HSE06 (partly with r2SCAN force constants) + T-matrix gives a substitutional F impurity at the C site (FC) in 4H-SiC (4H polytype, hexagonal (h) C site, charge +1, F relaxed off the site) (remark: not checked against measurements; the defect's scattering is probably a little low; a weak resonance can come from the cell's size; from a small supercell, whose images affect the defect strongly) a resonant phonon-scattering frequency of 4.1 THz.